PBEsol, for the best-conducting or the mean polarisation gives ScTiN2 (I41/amd) (wavelength: 555, thickness: 200) (remark: above a zero of ε1 at 1.92 eV that is too damped to count) an energy of the first plasmon for the polarisation of highest conductivity or averaged over polarisations of 13.23 eV. r2SCAN, of the electrons alone, at long wavelengths gives ZnBr3Cl (No. 51) an optical birefringence of 0.481 and a refractive index (RI) of 1.946. r2SCAN meta-GGA predicts that BiI2Cl (No. 44) has a total magnetic moment per atom of 0.00 μ_B/atom. r2SCAN meta-GGA gives Zr5Li8S14 (No. 12) (remark: without LO-TO splitting) a highest phonon wavenumber at q = 0 (without LO–TO splitting) of 422 cm^-1.